With CCSD(T) with measured sublimation enthalpies and rev-vdW-DF2's formation energy of the solid, we obtain for the reaction 2 MoOCl4(g) + Si2H6(g) → MoSi2(s) + MoO2Cl2(g) + 3 Cl2(g) + 3 H2(g) an enthalpy of reaction at 298 K of 2.65 eV.

Calculations on PtF₆ adsorbed on Si-terminated PtSi(011) (axes b < a < c) precovered with 5.7 Cl per nm² (1.58 nm² cell) with rev-vdW-DF2 (remark: the surface itself rearranges; the layer rearranges into a higher form than its reference, and a lower one may exist; an adsorbed state may be short-lived) yield a Bader charge on the adsorbate (net) of -1.82 e, an adsorption-induced work function change of 0.98 eV and an upper end of the adsorbate's harmonic vibrational spectrum of 639 cm⁻¹.

Calculations on InN (P63mc) with C on 2.78% of the In sites (8.9×10²⁰ cm⁻³) (periodic array of neutral dopants, at the undoped r2SCAN lattice, site symmetry m, no spin-orbit coupling) with LAK on r2SCAN geometries (remark: not checked against measurements) yield a valence band edge shift due to doping (lowest split component) of -0.110 eV, a spectral weight of the lowest sublevel of the split valence band edge of 25 %, an E_v(doped) − E_v(undoped) for the second-lowest sublevel of the split edge of 0.025 eV and a weight of the second-lowest split VBM level in the spectral function of 42 %.

Calculations on interstitial H near the interface of HfO2/SiO2 on Si0.5Ge0.5(001) strained to Si (0.6 Å into the amorphous SiO2 from interface 1, the upper (001) face of Si0.5Ge0.5 against SiO2, bonded to 1 Ge + 1 Si at charge +1, bonded to 1 Si at charge -1) with r²SCAN (remark: one site in one model; its rebonding leaves an atom further out short of a bond; the same calculation in HSE06 missed its lab check) yield a defect transition level (0/-1) above E_V of Si₀.₅Ge₀.₅ of 0.19 eV.

Calculations on a freestanding 2.32-nm-thick (0001)-oriented thin film of VSi₂ (space group P6₂22) (11 atomic layers) with RPBE on rescaled r2SCAN geometries yield a Fermi-level DOS per atom of 0.645 states/(eV atom).

With r2SCAN+rVV10, we obtain for structurally rearranged fluorine-bearing amorphous HfO₂ that has adsorbed 5.0 HF molecules per square nanometer (1.20 nm² cell) (remark: a rebuilt layer, which a real surface needn't reach; one patch of a glass that a learned potential made) a vacuum potential energy step change from the unmodified surface, relative to the deep-slab potential of -0.30 eV.

With r2SCAN+rVV10, we obtain for the reaction H2O(g) → OH* + H* (dissociative adsorption; OH goes to the In atom and H to the P atom) at two bonded surface atoms (bare In and bare P) on bare A face of InP(111) reconstructed with 2×2 periodicity (1.80 nm² cell) a d_O-In (new bond, final state) of 2.03 Å and a d_H-P (new bond, final state) of 1.42 Å.

With HSE06, we obtain for the Na(Mg)–Ti(Mg) center in B1 MgO (charge 0, spin 1/2, about Cs symmetry, nucleus: O with 1 Ti at 2.10 Å and 5 Mg at 2.12 to 2.13 Å, 2.1 Å from the atom with the most spin, mean of 2 alike) an isotropic ¹⁷O hyperfine constant A_iso of 0.92 MHz, an electron–nuclear dipolar coupling constant T for ¹⁷O (A∥ = A_iso + 2T) of -3.89 MHz, a ¹⁷O C_Q of 0.80 MHz, an asymmetry parameter η of 0.73, a net unpaired spin inside the atomic Voronoi polyhedron of 0.027 electrons and a local p-channel spin population (PAW-sphere projection) of 0.009 electrons.

Calculations on an O atom (bonded to 1 In and 3 Ga at 1.87 to 2.19 Å) in amorphous In-Ga oxide (In:Ga = 1:5) (defect-free, quenched sample 8) with r2SCAN with semicore states (remark: such values missed their lab check; a learned potential made the glass) yield a ¹⁷O quadrupole coupling C_Q (eQV_zz/h) of -1.53 MHz.

Calculations on an O atom (bonded to 3 In and 1 Ga; to 2 In and 1 Ga without the defect; 2.12 Å from the defect) at an O vacancy (charge +2; the missing O was bonded to 4 In; nearest metals In at 2.1 Å, In at 2.2 Å, In at 2.2 Å, In at 2.2 Å and Ga at 3.4 Å) in a-InGaO (In:Ga = 1:1) with LAK on r2SCAN geometries (remark: such values missed their lab check; a learned potential made the glass) yield a ¹⁷O quadrupole coupling C_Q (eQV_zz/h) of 3.32 MHz.

Calculations on an O atom (bonded to 1 Ga and 3 Zn; 3.91 Å from the defect) at interstitial H (charge -1; as a hydroxyl; nearest metals Zn at 2.4 Å, Zn at 2.5 Å, Ga at 2.6 Å, Zn at 2.7 Å and Ga at 3.2 Å) in a-GaZnO (Ga:Zn = 1:2) with LAK on r2SCAN geometries (remark: such values missed their lab check; a learned potential made the glass; the structure isn't a minimum in HSE06; metals trap two of the electrons, and in HSE06 such forms are almost never as stable as charge +1; includes a lasting rearrangement of the glass) yield a ¹⁷O quadrupole coupling C_Q (eQV_zz/h) of -1.84 MHz.

Calculations on InAlP₂ (P-4m2) with 6.25% of the P sites occupied by Si (1.4×10²¹ cm⁻³) (ordered alloy, periodic array of neutral dopants, at the undoped r2SCAN lattice, no spin-orbit coupling) with TASK on r2SCAN geometries (remark: not checked against measurements; one dopant per cell can't show mixed charge states) yield a no. of itinerant holes per dopant atom of 1.